First-principles data

## GaInS2Se2Zn [P1, #1]
DFT-r2SCAN results
remark: signs depend on the cell's orientation
r61: 0.20 pm/V
r33: 0.17 pm/V
r31: -0.17 pm/V
r42: -0.15 pm/V
r23: -0.12 pm/V
r62: 0.04 pm/V

## AlAsCdSe [R3m, #160]
r2SCAN and r2SCAN+rVV10 results
remark: signs depend on the cell's orientation
r33: -2.51 pm/V
r22: 1.71 pm/V
r51: 1.58 pm/V
r13: 1.23 pm/V

## P2S7Zn2 [C2, #5]
DFT-r2SCAN results
remark: signs depend on the cell's orientation
r12: 3.95 pm/V
r61: 3.83 pm/V
r32: -2.76 pm/V
r43: -2.48 pm/V
r63: -1.27 pm/V
r22: 1.24 pm/V

## lead diformate [P2_12_12_1, #19]
r2SCAN and r2SCAN+rVV10 results
remark: signs depend on the cell's orientation
r63: 1.26 pm/V
r52: 0.43 pm/V
r41: -0.31 pm/V

## ordered In0.125Ga0.875N [Cm, #8]
DFT-r2SCAN results
remark: signs depend on the cell's orientation
r11: 0.75 pm/V
r21: -0.48 pm/V
r31: -0.47 pm/V
r62: -0.19 pm/V
r53: -0.19 pm/V
r42: 0.11 pm/V

## alpha-zinc borate phosphate
DFT-r2SCAN results
remark: signs depend on the cell's orientation
r62: 1.09 pm/V
r31: -0.59 pm/V
r53: -0.59 pm/V
r23: -0.57 pm/V
r11: 0.54 pm/V
r33: -0.38 pm/V

## CdZnSe2 [R3m]
r2SCAN and r2SCAN+rVV10 results
remark: signs depend on the cell's orientation
r33: -4.24 pm/V
r22: 2.33 pm/V
r51: 1.51 pm/V
r13: 1.23 pm/V

## Cu2Ga2STe3 [C2, #5]
r2SCAN and r2SCAN+rVV10 results
remark: signs depend on the cell's orientation
r43: -3.86 pm/V
r63: -3.69 pm/V
r32: -3.60 pm/V
r41: -3.49 pm/V
r52: -3.39 pm/V
r12: 3.14 pm/V